Simulation summary

crystal; symmetry; case; measured; theory; remark; result
Hf6Ga3Ge6SiTe2; I-4m2; -; -; r²SCAN+rVV10; -; "shear modulus 70 GPa; E-modulus 173 GPa"
ZrCoSi; Pnma; -; -; GGA-PBEsol; -; formation enthalpy -0.94 eV/atom
CoNi; R-3m; -; "Co0.5Ni0.5 (alloy, Fm-3m): saturation moment per atom = 1.14 μB; CoNi (Fm-3m): ordered moment = 1.8 μB (for Co, neutron diffraction)"; r²SCAN; -; "max. atomic moment 1.95 Bohr magnetons; Js 1.41 T; magnitude of the spin polarization at the Fermi level 77 %; FM stabilisation energy against the most favourable competing order 23 meV per magnetic atom"
Al2N; R3m; -; -; r²SCAN; -; atomic volume 12.9 Å³/atom
Ba4Sc2Zr2O11; P4/mmm; -; -; r²SCAN; -; "mass per unit volume 5.71 g cm⁻³; energy above the convex hull of competing phases 25 meV atom⁻¹; cohesive energy 6.60 eV/atom"
Pd5Au4Sn; P4/m; (121) surface; -; r²SCAN; -; vacuum work function 5.05 eV
Li2In3Zr10N15; C2; -; -; r²SCAN; -; "shear modulus 122 GPa; E-modulus 307 GPa"
Ba3Ni2Ge2S3; I4/mmm; -; -; r²SCAN+rVV10; -; formation enthalpy -1.41 eV/atom
RhAsSe; P213; -; -; HSE; -; computed electronic band gap 1.53 eV
Ag13Ta12N11; P-6m2; -; -; r²SCAN; -; computed electronic band gap 0.00 eV
Si2As2H7; P-1; -; -; DD-RSH-CAM with spin-orbit coupling; -; computed minimum direct energy gap less the fundamental gap with the dielectric-dependent range-separated hybrid DD-RSH-CAM 0.12 eV
Sc3AlO6; R-3; -; -; evGW0; -; computed electronic band gap 7.73 eV
K5Mo4SbO16; P-1; start: r²SCAN; -; GW (G0W0 from r²SCAN); -; computed electronic band gap 5.65 eV
Co2GaAl; Fm-3m; H interstitial (H_{i}); -; r²SCAN; in a cell of 16 atoms; "H binding energy (one added atom) -0.96 eV; volume change on inserting one H atom 3.7 Å³"
K2PdSi5S12; C2/m; (100) surface; -; r²SCAN; -; surface energy σ 0.07 J m⁻²
Ti2NbO3; P4/mmm; -; -; r²SCAN; -; formation enthalpy -2.54 eV/atom